Calculated properties

Task: estimate the r2SCAN meta-GGA result for the complex formed by hafnium substituting for silicon and the oxygen vacancy in alpha-quartz SiO₂ (net magnetization 0 μB (q = +2), 1 μB (q = +1), metastable geometry for q = +1) (remark: it has rearranged away from the named sites; one charge is never the lowest (negative U); an unsure charge correction; this method missed its lab check).
Answer: transition level above valence band (+2/+1) 3.75 eV and transition level below conduction band (+2/+1) 2.86 eV

Task: estimate the scalar-relativistic r²SCAN result for the As–Tl pair (neutral atoms, isolated) (energetically lowest electronic state obtained).
Answer: highest occupied orbital energy (0.8 Å apart) -3.06 eV, highest occupied orbital energy (0.9 Å apart) -5.56 eV, highest occupied orbital energy (1 Å apart) -7.20 eV, highest occupied orbital energy (1.1 Å apart) -6.85 eV, highest occupied orbital energy (1.2 Å apart) -6.58 eV and highest occupied orbital energy (1.3 Å apart) -6.37 eV

Q: What does HSE06 hybrid DFT give for interstitial chromium in β-Ga₂O₃ (remark: a lower state may be missing; less sure for a partly filled d or f shell; the host's gap may be too narrow; this method missed its lab check)?
A: The transition level above valence band (+4/+3) is 0.89 eV, the transition level below conduction band (+4/+3) is 3.33 eV, the transition level above valence band (+3/+2) is 3.55 eV and the transition level below conduction band (+3/+2) is 0.67 eV.

Task: estimate the optB88-vdW//rev-vdW-DF2 result for the surface reaction CH₂C(CH₂)NH₂* → CH₂C(CH₂)NH* + H* on the Ni-terminated δ-Ni₂Si(100) surface (axes b < a < c) (remark: not checked against measurements).
Answer: reaction energy (each species adsorbed separately) 0.54 eV

Task: estimate the r²SCAN-D4/SMD//B3LYP-D4 result for the aqueous cleavage of the Ga-O bond of Ga(OH)2(H2O)-OSi(OH)3 (a cluster model of a silicate of Ga) by acid hydrolysis with H3O⁺ (hydrolytic pathway, 1 M etchant, 3 added explicit waters) (remark: this method missed its lab check; the change with temperature is unreliable; the metal has fewer neighbors than in many solids, so may react far more easily than its film; the metal may hold too few waters; ωB97M-V's barriers on metals are below measured ones; forms with a further bridge, which can be much lower, were left out).
Answer: log10 of the Eyring rate per bond in s⁻¹ (80 °C, 1 mol/L of etchant) 8.6 and log10 of the Eyring rate per bond in s⁻¹ (160 °C, 1 mol/L of etchant) 7.3

Q: What does DFT (PBEsol) give for polar Pca2₁ ZrO₂ containing Sc on 6.25% of cation sites together with compensating O-site vacancies on 1.56% of O sites ((111)-oriented film at -2% biaxial strain, single Zr₃₀Sc₂O₆₃ special quasirandom structure, lowest unconstrained polarization-switching path found for 32 formula units) (remark: not checked against measurements; its saddle is one of uniform reversal)?
A: The switching barrier is 16.3 meV per formula unit.

Q: What does scalar-relativistic r²SCAN give for the Mg–Te pair (neutral atoms, isolated) (lowest state found, V(r)/(Z_1Z_2e²/4πε_0r)) (remark: not checked against measurements)?
A: The screening function (0.2 Å apart) is 0.245, the screening function (0.25 Å apart) is 0.189, the screening function (0.3 Å apart) is 0.151, the screening function (0.35 Å apart) is 0.123, the screening function (0.45 Å apart) is 0.0807 and the screening function (0.5 Å apart) is 0.0663.

Task: estimate the r2SCAN meta-GGA result for wurtzite-type AlN with yttrium substituted on 33.3% of the cation sites ((0001) film, in-plane biaxial strain +1%, a single quasi-random Al₃₂Y₁₆N₄₈ configuration) (remark: the same calculation in r2SCAN+rVV10 missed its lab check).
Answer: electromechanical coupling kt² 14.8 %

Task: estimate the r²SCAN+rVV10 result for isolated K atom on substrate-free 1H-MoTe₂ single layer with a through-thickness Te divacancy, one Te atom missing from each face at the same lateral site (remark: not checked against measurements; the highest hop lies on one face, not in the crossing).
Answer: barrier to pass through the sheet from where it lands 2.72 eV

Task: estimate the HSE06 (relaxed in HSE06) result for molecular N₂ at an interstitial site in a-InGaZnO₄ with a reduced density of 5.53 g/cm³ (site: beside a void, form at q = 0: N₂ molecule, metal bonds: none on either N, E_C − E_F = 0 eV, reference: N₂(g)) (remark: a learned potential made the glass; not checked against measurements; without dispersion; one site in one model).
Answer: formation energy (charge 0) 0.12 eV

Q: What does binary-encounter-Bethe (BEB) theory on Hartree-Fock orbitals with an ωB97M-V threshold give for gaseous S(OH) (name: hydroxosulfur) (remark: not checked against measurements)?
A: The total electron-impact ionization cross section at 70 eV is 5.11 Å², the total electron-impact ionization cross section at 100 eV is 4.99 Å², the total electron-impact ionization cross section at 200 eV is 4.00 Å², the total electron-impact ionization cross section at 500 eV is 2.37 Å² and the total electron-impact ionization cross section at 1000 eV is 1.44 Å².

Q: What does ωB97X-D3(BJ) give for the gas-phase protolysis MoO2Cl2 + HCOOH → MoO2(HCOO)Cl + HCl?
A: The Mo-O distance (new bond in the first product) is 2.15 Å, the Mo-O Mayer bond order (new bond in the first product) is 0.97, the Hirshfeld charge on the Mo in the first product is 0.94 e, the H-Cl distance (new bond in the second product) is 1.28 Å and the H-Cl Mayer bond order (new bond in the second product) is 0.99.